DFT results

When V_Li^0 in rhombohedral Li2SbNbO6 [R-3] (40-atom simulation cell) is calculated with LDA, the net spin magnetisation per cell is 0.999 μ_B and the maximum site-projected spin moment is 0.090 μ_B.
We ran PBE+D3(BJ) on As_Se in trigonal ordered MoSSe0.5Te0.5 [P3m1] (on 1 of 4 sublattice sites) and found that its a-axis lattice constant is 3.272 Å, its unit cell dimension c is 12.34 Å, its mean dopant–neighbour distance over the 3 closest atoms is 2.548 Å and its relative variation of the volume per atom is -1.050 %.
We ran GGA-PBEsol on γ′-TiCo3(111) surface (d_slab = 8.2 Å) and found that its average nearest-neighbour interatomic distance is 2.455 Å, its z_max − z_min of the slab's atomic positions is 6.163 Å and its shortest interatomic distance is 2.441 Å.
We ran MACE-MPA-0 (machine-learned potential) on Be24HfMn [C2/m] and found that its bulk elastic modulus is 127 GPa.
When the (11-20) surface of GaAl2N3 [P-3m1] (7.3 Å film) is calculated with PET-OMAD-S (machine-learned potential), the surface energy γ is 2.81 J/m².
When tetragonal LaMn2Si2(101) surface [I4/mmm] (d_slab = 11.3 Å) is calculated with GGA-PBE, the surface energy γ is 1.66 J/m².
We ran LDA on cubic ordered Sn0.125Si0.375Ge0.5 [P-43m] and found that its bulk elastic modulus is 77 GPa.
We ran r²SCAN on triclinic AlGa5P2As4 [P1] and found that its average electron effective mass is 0.11 m0.
When V_Si^0 (next to 4 Si) in tetragonal Si3C [P-4m2] (32-atom simulation cell) is calculated with r²SCAN, the avg. 1NN radial relaxation around the defect (+ outward, − inward) is -0.231 Å and the largest host-atom relaxation distance is 0.424 Å.
When CoSbS (Pbca) is measured, the band gap is 0.69 eV (thermal gap from high-temperature resistivity, Arrhenius fit of resistivity). When cubic CoSbS [P213] is calculated with GGA-PBE, the computed largest gap near EF is 0.620 eV and the computed ε(lowest unoccupied) − ε(highest occupied) is 0.620 eV.
We ran r²SCAN on the (100) surface of D022 VAl3 [I4/mmm] (7.5 Å film) (remark: doubtful) and found that its work function Φ is 4.56 eV.
We ran HSE06@PBE on Zn_Mg (site 1 of 2) in tetragonal ordered MgSn0.5Si0.5N2 [I-4] (on 1 of 8 sublattice sites) and found that its computed largest gap near EF is 3.268 eV and its computed ε(lowest unoccupied) − ε(highest occupied) is 3.268 eV.